Simulation summary

Formula; Theory; Remark; Result
Si0.59Al0.32Zr0.09O1.08N0.51 glass; r²SCAN+rVV10; a learned potential made the glass; "mass per unit volume 3.043 g cm⁻³; Young's modulus 132.438 GPa; average cation CN 4.220; mean nearest-neighbour bond distance 1.779 angstrom; E_form -2.414 eV per atom"
Ga19As36Se45 glass (at.%); r²SCAN+rVV10; a learned potential made the glass; "mass per unit volume 4.673 g cm⁻³; Young's modulus 26.199 GPa; CN_avg 2.930; mean nearest-neighbour bond distance 2.449 angstrom; E_form -0.253 eV per atom"
Si0.55Ta0.25Sc0.2O1.26N0.51 glass; a learned potential; -; "density (d) 4.326 g cm⁻³; number density 74.414 atoms/nm³; average cation coordination 4.638"
non-crystalline Ni68Ta5Si27 (at.%); r2SCAN meta-GGA; a learned potential made the glass; volumetric mass density 8.37 g cm⁻³
Si0.81Sr0.19O0.94N0.58 glass; r²SCAN+rVV10; a learned potential made the glass; "mass per unit volume 3.081 g cm⁻³; Young's modulus 109.204 GPa; average cation CN 4.517; mean nearest-neighbour bond distance 1.958 angstrom; E_form -2.279 eV per atom"
non-crystalline Ni63B37 (at.%); r2SCAN meta-GGA; a learned potential made the glass; volumetric mass density 7.74 g cm⁻³
non-crystalline Zr53Ni47 (at.%); r2SCAN meta-GGA; a learned potential made the glass; "mass per unit volume 7.449 g cm⁻³; CN_avg 12.157; mean nearest-neighbour bond distance 2.891 angstrom; E_form -0.287 eV per atom"
amorphous Sn49Zn35In16 oxide; r²SCAN+rVV10; a learned potential made the glass; "mass per unit volume 6.307 g cm⁻³; Young's modulus 107.691 GPa; average cation CN 5.251; mean nearest-neighbour bond distance 2.061 angstrom; E_form -1.703 eV per atom"
Si0.85Al0.15O0.77N0.77 glass; r²SCAN+rVV10; a learned potential made the glass; volumetric mass density 2.81 g cm⁻³
Ge12Sb34Se54 glass (at.%); r²SCAN+rVV10; a learned potential made the glass; "mass per unit volume 5.088 g cm⁻³; Young's modulus 20.685 GPa; CN_avg 2.703; mean nearest-neighbour bond distance 2.607 angstrom; E_form -0.148 eV per atom"
amorphous Hf78Zr22 oxide; r²SCAN+rVV10; a learned potential made the glass; "mass per unit volume 8.625 g cm⁻³; Young's modulus 154.245 GPa; average cation CN 6.570; mean nearest-neighbour bond distance 2.119 angstrom; E_form -3.715 eV per atom"
SiO2–GeO2–Al2O3 glass (51.7 mol% SiO2, 36 mol% GeO2, 12.4 mol% Al2O3); r²SCAN+rVV10; a learned potential made the glass; "mass per unit volume 2.790 g cm⁻³; Young's modulus 62.240 GPa; average cation CN 4.062; mean nearest-neighbour bond distance 1.693 angstrom; E_form -2.567 eV per atom"
Si0.81Y0.14Al0.05O1.41N0.33 glass; r²SCAN+rVV10; a learned potential made the glass; volumetric mass density 2.96 g cm⁻³
SiO2–Y2O3–MgO glass (67.1 mol% SiO2, 22 mol% Y2O3, 11 mol% MgO); r²SCAN+rVV10; a learned potential made the glass; volumetric mass density 3.59 g cm⁻³
Al2O3–ZnO–SiO2 glass (52.7 mol% Al2O3, 27.5 mol% ZnO, 19.8 mol% SiO2); r²SCAN+rVV10; a learned potential made the glass; "mass per unit volume 3.369 g cm⁻³; Young's modulus 130.172 GPa; average cation CN 4.393; mean nearest-neighbour bond distance 1.814 angstrom; E_form -2.928 eV per atom"
non-crystalline Ca59Zr20Mg16P5 (at.%); r2SCAN meta-GGA; "a learned potential made the glass; the alloy has partly unmixed"; volumetric mass density 2.31 g cm⁻³
SiO2–Ta2O5–Y2O3 glass (71 mol% SiO2, 25.2 mol% Ta2O5, 3.9 mol% Y2O3); a learned potential; -; "density (d) 4.257 g cm⁻³; number density 64.408 atoms/nm³; average cation coordination 4.630"
Zr50N40Ir10 glass; r2SCAN meta-GGA; a learned potential made the glass; volumetric mass density 7.68 g cm⁻³
ZrO2-HfO2 glass (47 mol% HfO2, balance ZrO2); r²SCAN+rVV10; a learned potential made the glass; "mass per unit volume 7.356 g cm⁻³; Young's modulus 135.187 GPa; average cation CN 6.456; mean nearest-neighbour bond distance 2.120 angstrom; E_form -3.686 eV per atom"
Sb60Se20Te20 glass; r²SCAN+rVV10; a learned potential made the glass; "mass per unit volume 5.842 g cm⁻³; Young's modulus 23.847 GPa; CN_avg 2.733; mean nearest-neighbour bond distance 2.826 angstrom; E_form -0.009 eV per atom"
ZnO–Ga2O3–SiO2 glass (69 mol% ZnO, 19 mol% Ga2O3, 11.9 mol% SiO2); r²SCAN+rVV10; a learned potential made the glass; "mass per unit volume 5.006 g cm⁻³; Young's modulus 92.828 GPa; average cation CN 4.294; mean nearest-neighbour bond distance 1.919 angstrom; E_form -1.898 eV per atom"
non-crystalline W57Mo12B31 (at.%); r2SCAN meta-GGA; a learned potential made the glass; volumetric mass density 15.2 g cm⁻³
Ag15Si21Te56Se8 glass (at.%); r²SCAN+rVV10; a learned potential made the glass; volumetric mass density 5.42 g cm⁻³
non-crystalline Mo79W21 (at.%); r2SCAN meta-GGA; a learned potential made the glass; "mass per unit volume 11.758 g cm⁻³; CN_avg 12.992; mean nearest-neighbour bond distance 2.896 angstrom; E_form 0.336 eV per atom"
Ga2O3–SnO2 glass (66.7 mol% Ga2O3, 33.3 mol% SnO2); r²SCAN+rVV10; a learned potential made the glass; "mass per unit volume 5.630 g cm⁻³; Young's modulus 130.050 GPa; average cation CN 4.902; mean nearest-neighbour bond distance 1.939 angstrom; E_form -1.943 eV per atom"
Ge25P6Se69 glass (at.%); r²SCAN+rVV10; a learned potential made the glass; "mass per unit volume 4.040 g cm⁻³; Young's modulus 13.764 GPa; CN_avg 2.563; mean nearest-neighbour bond distance 2.365 angstrom; E_form -0.149 eV per atom"
Si0.75Y0.25O1.48N0.26 glass; a learned potential; -; "density (d) 3.136 g cm⁻³; number density 73.358 atoms/nm³; average cation coordination 4.588"
amorphous Hf57Ti43 oxide; r²SCAN+rVV10; a learned potential made the glass; "mass per unit volume 7.205 g cm⁻³; Young's modulus 129.932 GPa; average cation CN 6.080; mean nearest-neighbour bond distance 2.042 angstrom; E_form -3.538 eV per atom"
Si0.64Zr0.17Ca0.1Al0.09O1.17N0.46 glass; r²SCAN+rVV10; a learned potential made the glass; volumetric mass density 3.12 g cm⁻³
Al0.75Si0.25O1.24N0.25 glass; r²SCAN+rVV10; a learned potential made the glass; "mass per unit volume 3.024 g cm⁻³; Young's modulus 156.334 GPa; average cation CN 4.365; mean nearest-neighbour bond distance 1.788 angstrom; E_form -2.778 eV per atom"
amorphous Hf54Si39Al7 oxynitride with 50% N; r²SCAN+rVV10; a learned potential made the glass; volumetric mass density 7.08 g cm⁻³
amorphous Si54Mg26Ti20 oxide; r²SCAN+rVV10; a learned potential made the glass; volumetric mass density 2.83 g cm⁻³